Q: What does HSE06 give for Mg6FeVO8 (Cmmm)?
A: The calculated bandgap energy is 2.55 eV.

Q: What does HSE06 give for MgCr3O9 (Cc)?
A: The calculated bandgap energy is 2.26 eV.

Task: estimate the r2SCAN+rVV10 result for EuCl4 (C2/m).
Answer: calculated bandgap energy 0.00 eV

Task: estimate the r2SCAN+rVV10 result for RbBaBr3 (Pnma).
Answer: calculated bandgap energy 4.82 eV